DFT results

At the r2SCAN level, Na2CaBiH (space group P4/mmm, no. 123) shows an electrons per atom (filled shells, Bi 6s) of 1.8, a band centre from the valence band top (filled shells, Bi 6s) of -10.02 eV, an electrons per atom (filled shells, Bi 6p) of 4.9, a band centre from the valence band top (filled shells, Bi 6p) of -1.46 eV, an electrons per atom (filled shells, H 1s) of 1.6 and a band centre from the valence band top (filled shells, H 1s) of -4.21 eV.
At the r2SCAN level, CaLa2Ga3 (space group P4/mmm) shows an electrons per atom (filled shells, La 5d) of 2.2, a band centre from the Fermi level (filled shells, La 5d) of -1.96 eV, an electrons per atom (filled shells, La 4f) of 0.2, a band centre from the Fermi level (filled shells, La 4f) of -1.01 eV, an electrons per atom (filled shells, Ga 4s) of 1.3 and a band centre from the Fermi level (filled shells, Ga 4s) of -5.87 eV.